Calculated properties

1T-Li2NiO2, (0001) slab, 14.8 Å thick layer
functional: DFT (PBEsol)
γ_surf: 0.43 J/m2

Zr3Al2O in P4_132, (001) slab, 7.3 Å thick layer
functional: DFT (r2SCAN)
γ_surf: 1.93 J/m2

AuSb in Fm-3m, (110) slab, 10.0 Å thick layer
functional: DFT (PBEsol)
γ_surf: 0.77 J/m2

wurtzite-derived CdGeN2, (010) slab, 3.4 Å thick layer
functional: DFT (PBEsol)
γ_surf: 1.38 J/m2